monolayer PtSe2 on a polar monolayer of CuGaP2Se6, √3×√3 on 1×1 cells, rotated by 30°, the polar layer strained to fit, the polar layer's dipole towards PtSe2, which lies on its side with the Cu
functional: optB86b-vdW
remark: not checked against measurements
change in electrostatic potential from the vacuum below to the vacuum above: 0.287 V

2D α-In₂Se₃-like AlGaSeTe₂ with the bottom-to-top atomic sequence Te-Al-Se-Ga-Te, the polar form is the one with its fourfold metal below, in the reversed form with its fourfold metal above, on the polar form's lattice
functional: LDA
remark: not checked against measurements; the polar form is unstable
change in electrostatic potential from the vacuum below to the vacuum above: 1.373 V